Simulation summary

Within LDA, the Br_Te defect (next to 3 W) in TaWTe₄ (space group P6̄m2, hexagonal) (under -3% of biaxial strain in the (0001) plane, 6.25% Br) (remark: doubtful: the cells may differ in a second way, such as a distortion that only some of them made, so their differences needn't come from the stated change) is found to have a density of states within about 0.4 eV of the Fermi level of 0.456 states/eV per atom.